Compound	Space group	System	Functional	Remark	Isotropic HFCC of ⁸⁹Y [MHz]	⁸⁹Y dipolar hyperfine coupling constant T (A∥ = A_iso + 2T) [MHz]
cubic yttrium(III) oxide	Ia-3, cubic	Y-site Fe (Fe(Y)), charge 0, spin 5/2, on the Y site with 6 O at a mean 2.28 Å, about S6 symmetry, nucleus: Y with 6 O at 2.24 to 2.34 Å, 3.97 Å from the atom with the most spin, mean of 6 alike	r2SCAN on HSE06 geometries	hardly checked against measurements for such a metal; the isotropic part lacks core polarization	-0.62	-0.12